DFT results

Mo(NtBu)2(NMe2)2 adsorbed on hydroxylated α-Al2O3(0001), with 15.3 bridging OH per nm² (coverage 0.73 per nm², intact) was studied in r2SCAN+rVV10 (remark: not checked against measurements), where its E_ads (negative for stable adsorption) equals -1.08 eV.